Calculated properties

Task: estimate the RPBE result for ordered CdSe0.5Te0.5 (11-20) (P3m1) (9.1 Å film) (remark: doubtful: it includes the strain energy of another functional's geometry).
Answer: E_surf 0.1 J m-2

Task: estimate the DFT-PBEsol result for Na6ZnGe2 (010) (C2/m) (5.2 Å film).
Answer: E_surf 0.3 J m-2

Task: estimate the PET-MAD-S 1.6 (machine-learned potential) result for the (001) surface of Co2Al5 (C2/m) (5.9 Å film).
Answer: E_surf 1.7 J m-2

Q: What does DFT (LDA) give for rock-salt magnesium sulphide (001) (10.4 Å film) (remark: doubtful: it includes the strain energy of another functional's geometry)?
A: The E_surf is 0.6 J m-2.

Task: estimate the DFT-PBE result for InAlO3 (100) (C2/m) (12.8 Å film).
Answer: E_surf 0.4 J m-2

Q: What does DFT-PBE give for IrCoGeSi (100) (P2_1) (14.1 Å film)?
A: The E_surf is 1.2 J m-2.

Task: estimate the MACE-MPA-0 (machine-learned potential) result for ordered Cd0.5Zn0.5Te (11-20) (R3m) (6.8 Å film).
Answer: E_surf 0.2 J m-2

Q: What does DFT-r2SCAN give for the (100) surface of TaW (Cmmm) (9.6 Å film)?
A: The E_surf is 3.7 J m-2.